Calculated properties

Y5Ir2O12 (C2/m), (001) surface, ending in Y over 2 O, from the bulk band edges by r2SCAN → ionization potential (IP) 1.90 eV
NaZr2AsTe2(01-12) (R-3m), terminated by Te over Zr by r2SCAN+rVV10 → workfunction 4.25 eV